Simulation summary

r2SCAN on r2SCAN+rVV10 geometries gives a surface O atom (bonded to Si, and to Si of the adsorbate; 0.1 Å above the adsorbate-free surface's top heavy atom) beside the adsorbed product of the step O-SiH(NMe2)2* → O-SiH2(NMe2)* + MeN=CH2 (earlier: SiH(NMe2)3 binds at O-H and loses NMe2 as HNMe2) on (101) surface of α-cristobalite SiO2 with a single-silanol density of 4.9 nm⁻² (coverage 0.61 per nm²) (remark: the product may have lower forms) a Bader charge of O (ground state) of -1.63 e and a Bader charge of O (with the core hole, counting its charge) of -0.91 e.
r2SCAN on r2SCAN+rVV10 geometries predicts that an O atom (bonded to H and C, and to Rh of the surface; donating an H bond to O) of intact adsorbed acetylacetone (enol) on clean Rh(111) surface (coverage 1.01 per nm²) has a Bader charge of O (ground state) of -1.18 e, a Bader charge of O (with the core hole, counting its charge) of -0.78 e and an adsorbate's gain of Bader electrons with the core hole (which overstates the charge transfer) of 0.66.
r2SCAN on r2SCAN+rVV10 geometries predicts that an O atom (in C5O5W; bonded to C; O-C 1.15 Å; one of 3 alike) of reacted W(CO)6 (split into C5O5W (on Mo and O) and CO (on Mo)) on (110) surface of molybdenum with a 2×1 superstructure of oxygen in threefold hollows at half-monolayer coverage (coverage 0.89 per nm²) (remark: other products may be lower) has a Bader charge of O (ground state) of -1.14 e, a Bader charge of O (with the core hole, counting its charge) of -0.73 e, an adsorbate's gain of Bader electrons with the core hole (which overstates the charge transfer) of 0.69 and a range of the initial-state O 1s shifts over the like atoms (highest less lowest) of 0.48 eV.
r2SCAN on r2SCAN+rVV10 geometries predicts that an O atom (bonded to 2 H, and to Mg of the surface; donating an H bond to O) of intact adsorbed H2O on clean MgO(100) surface (coverage 0.71 per nm²) has a Bader charge of O (ground state) of -1.29 e, a Bader charge of O (with the core hole, counting its charge) of -0.85 e and an adsorbate's gain of Bader electrons with the core hole (which overstates the charge transfer) of 0.20.